{"formula": "La2ScAlO6", "sg": "P4/mmm", "case": "at 8 GPa", "xc": "WC", "electron effective mass [electron masses]": 0.53}
{"formula": "Zn5CdS4Se2", "sg": "P3m1, No. 156", "case": "uniaxial strain ε = +1.6% along [1-100]", "xc": "PBE", "electron effective mass [electron masses]": 0.13}